Simulation summary

amorphous In-Ga-Zn oxide (In:Ga:Zn = 2:1:2), Ga atom (bonded to 4 O at 1.81 to 1.86 Å), defect-free, quenched sample 3 | DFT (r2SCAN) (remark: such values missed their lab check; a learned potential made the glass) | quadrupole coupling C_Q of ⁷¹Ga: -12.3 MHz | field-gradient asymmetry η: 0.14
the gas-phase dissociation GeMe3F → GeMe3 + F | PBE0-D3(BJ)//ωB97X-D3(BJ) (remark: not checked against measurements) | bond dissociation energy at 0 K: 5.60 eV
3C-SiC in F-43m, vacancy of C next to a vacancy of Si, 3C polytype, charge -1, spin 1/2, about Cs symmetry | PBEsol on HSE06 geometries | net spin on all the C atoms: 1.02 electrons | net spin on all the Si atoms: -0.02 electrons
the reaction MoO(acac)2* → MoO(acac)* + acac* on Mo(321), acac: acetylacetonate | r²SCAN+rVV10//rev-vdW-DF2 (remark: the same calculation in rev-vdW-DF2 missed its lab check) | activation barrier from the adsorbed reactant: 0.72 eV